NbSnSe4, sheet, on the lattice of NbSnS4 | WC | work function 5.22 eV
YScN2 in P4/mmm, #123, uniaxial strain ∥ [100]: -1.5% | HSE06 (remark: doubtful: the step to a band edge, which was taken from another method's bands, may not hold here) | computed band gap 0.89 eV
Ruddlesden-Popper Sr2TiO4 in I4/mmm, -1% biaxial strain in the (110) plane | LAK (remark: doubtful) | electron effective mass 0.70 electron masses
BaReO3 in P6_3mc, #186, (0001) in-plane biaxial strain of +2% | PBE | density of states within about 0.2 eV of the Fermi level 0.489 states/eV per atom
InAu2Sb3 in Imm2 | SCAN | density of states within about 0.2 eV of the Fermi level 0.415 states/eV per atom
MgGa2GeN4 in I-4, #82 | PBEsol | lowest optical phonon at the zone centre (negative if imaginary) 198.9 cm⁻¹
ZrRu3C in Pm-3m, #221, applied [001]–[110] shear of +3% | PBE | mean distance to the nearest neighbour 2.208 Å | shortest distance from Zr to its first shell of neighbours 2.862 Å | longest distance from Zr to its first shell of neighbours 2.923 Å
rock-salt TiC, under 10 GPa pressure | rSCAN | density of states within about 0.2 eV of the Fermi level 0.128 states/eV per atom
Sb3Se4Br in C2/m, #12 | PBE | electron effective mass 0.25 electron masses
Zn2SeTe in P3m1, #156, uniaxial strain ∥ [0001]: +2% | PBE | lowest optical phonon at the zone centre (negative if imaginary) 45.72 cm⁻¹
CaFe2S4 in I4_1/amd, #141, under 9 GPa pressure | HSEsol | magnetic moment 0.00 μB per atom
rutile SnO2 in P42/mnm | HSE06@PBE | computed smallest direct gap 2.822 eV; vs experiment: band gap 3.5 eV (n-type electrode)
ScSi2NbO8 in I-4m2, #119 | PBE | lattice constant a 6.550 Å | lattice constant c 5.967 Å | density 4.177 g/cm³ | mean distance to the nearest neighbour 1.720 Å | shortest distance from Nb to its first shell of neighbours 2.058 Å | longest distance from Nb to its first shell of neighbours 2.198 Å
MgZnGe2O6 in R3, #146 | SevenNet-0+D3(BJ) (machine-learned potential) | volume 10.0 Å³ per atom
cubic Cs2AgSbCl6 | PW91 | computed smallest direct gap 2.335 eV
La2AuZn in P4/mmm, +2.4% biaxial strain in the (001) plane, other dimensions held | PBE (remark: doubtful) | energy relative to the unstrained cell 10.76 meV/atom
cubic SrTiO3, under 4.5 GPa pressure | rVV10 | bulk modulus 194 GPa; vs experiment: SrTiO3 (cubic, Pm-3m) at ambient pressure: bulk modulus 183 GPa (polycrystal, 293 K)
AlZrN2 in R-3m, #166 | PBE | density of states within about 0.2 eV of the Fermi level 0.243 states/eV per atom | mean Fermi velocity 6.868 10⁵ m/s
InAlO3 in R3m, #160, uniaxially strained by +1.6% along [0001], zero transverse strain | SevenNet-l3i5+D3(BJ) (machine-learned potential) (remark: without LO-TO splitting) | highest zone-center phonon 618 cm⁻¹
Zr2SiGe in Pmmm, #47 | MACE-MPA-0 (machine-learned potential) | volume 18.7 Å³ per atom
Re2N3F3 in C2, #5, uniaxial strain ∥ [001]: +0.75% | PBEsol | lattice constant a 8.498 Å | lattice constant b 5.159 Å | lattice constant c 4.638 Å | density 7.728 g/cm³ | mean distance to the nearest neighbour 1.857 Å | shortest distance from F to its first shell of neighbours 1.984 Å
CoNi2Sn6 in I4/mmm, -0.8% biaxial strain in the (001) plane | CHGNet 0.3.0 (machine-learned potential) | energy relative to the unstrained cell 0.547 meV/atom | mean in-plane stress, positive in tension -0.519 GPa
α-quartz SiO2 | LAK | formation energy -3.07 eV per atom; vs experiment: formation enthalpy -911 kJ/mol (α quartz, 298.15 K)
CuAu-ordered Ga2AsP | r²SCAN+D3(BJ) | computed smallest direct gap 1.640 eV; vs experiment: GaP0.5As0.5 (alloy, F-43m): smallest direct gap 2.04 eV (polycrystal, 1e+17 carriers per cm³, 300 K, electroreflectance)
MoO3, 2D slab, biaxial in-plane strain ε = -1.2% | HSE06@PBE | electron affinity 6.48 eV
SrHoNiAs2 in Cmc2_1, #36 | PBE | formation energy -1.02 eV per atom
Zr2Ag in I4/mmm | CHGNet 0.3.0 (machine-learned potential) (remark: doubtful: it relaxed to a cell whose proportions differ from the given one's by over 8%) | lowest optical phonon at the zone centre (negative if imaginary) 93.53 cm⁻¹
Ni2MnIn in P4/mmm, #123 | PBEsol | computed band gap 0.00 eV
Cs2LiBiCl6 in P4/mmm, #123 | PET-OMat-S (machine-learned potential) (remark: without LO-TO splitting) | highest zone-center phonon 244 cm⁻¹
ZrHf2S4Se2 in P3m1, +1% biaxial strain in the (0001) plane | r²SCAN+rVV10 | computed smallest direct gap 1.530 eV
Mg3CdZn2O6 in Cm, #8, (001) in-plane biaxial strain of +2% | PBE0@PBE | computed smallest direct gap 3.616 eV
Ba2ZrTiO6 in P4/mmm, #123, uniaxial strain ∥ [110]: -1.2% | PBE | lattice constant a 4.129 Å | lattice constant c 8.247 Å | density 6.021 g/cm³ | mean distance to the nearest neighbour 2.193 Å | shortest distance from O to its first shell of neighbours 1.965 Å | longest distance from O to its first shell of neighbours 2.159 Å